DFT results

PtSSe, sheet, two layers, parallel, Se over Pt by GGA-PBE (remark: doubtful) => electron affinity 5.3 eV
SnSSe, sheet, two layers, turned 180°, Se over S by PBE0@PBE (remark: doubtful) => electron affinity 5.2 eV
Bi₂Se₂Te, isolated sheet, bilayer, parallel stacking, Se over Se by PBE+D3(BJ) => electron affinity 4.7 eV
tin diselenide, isolated sheet by rev-vdW-DF2 => electron affinity 5.4 eV
InSbSeTe2, sheet by r²SCAN (remark: doubtful) => electron affinity 4.9 eV
copper(I) iodide, isolated sheet, bilayer, parallel stacking, I over I by HSE03 => electron affinity 2.5 eV
BiInSeTe₂, isolated sheet, bilayer, parallel stacking, Te over Se by PBEsol+D3 (remark: doubtful) => electron affinity 5.1 eV
molybdenum diselenide, isolated sheet by PBE+D2 => electron affinity 3.9 eV
tungsten disulfide, isolated sheet, bilayer, one layer rotated by 180°, S at the hollow site by GGA-PBEsol => electron affinity 3.9 eV
molybdenum disulfide, isolated sheet, bilayer, parallel stacking, S over S by LDA => electron affinity 4.2 eV
gallium selenide, isolated sheet, parallel-stacked bilayer with Se in the hollow position by PBE+D3(BJ) => electron affinity 4.0 eV
Bi2SeTe2, sheet, two layers, turned 180°, Te over Te by r²SCAN => electron affinity 4.4 eV
GaS, sheet, two layers, turned 180°, S over a hollow by PBE+D3 => electron affinity 3.9 eV
cadmium fluoride, isolated sheet, bilayer, 180° twist, F on top of Cd by PBE+D3(BJ) (remark: doubtful) => electron affinity 5.2 eV
CdCl2, sheet, two layers, parallel, Cl over Cl by LDA => electron affinity 4.3 eV
platinum diselenide, isolated sheet, bilayer, parallel stacking, Se over Pt by PBE+D3(BJ) => electron affinity 4.5 eV